A W atom (in F5W; bonded to 5 F, and to O of the surface) of the adsorbed product of the step O-H* + WF6 → O-WF5* + HF on (OH + H)/AlN(10-10) (one Al-OH bond per top Al, one N-H bond per top N) (coverage 1.08 × 10¹⁴ cm⁻²) was studied in r2SCAN+rVV10 (remark: the surface is metastable, as it has a lower form; the product may have lower forms), where its shortest W–F bond length equals 1.83 Å, its longest W-F bond distance equals 1.89 Å, its distance from adsorbate W to the bonded surface O atom equals 1.81 Å and its height h above the top non-H atom of the adsorbate-free slab equals 1.7 Å.
A W atom (bonded to 6 F, and to O of the surface) of intact adsorbed WF6 on pristine surface of amorphous Al2O3 (coverage 0.90 × 10¹⁴ cm⁻²) was studied in r2SCAN+rVV10 (remark: one small patch, and a learned potential made the glass; partly dissociated, with a bond stretched by over 18%; at best metastable, as a reacted form is lower), where its shortest W–F bond length equals 1.83 Å, its longest W-F bond distance equals 2.19 Å, its distance from adsorbate W to the bonded surface O atom equals 1.92 Å and its height h above the top non-H atom of the adsorbate-free slab equals 1.9 Å.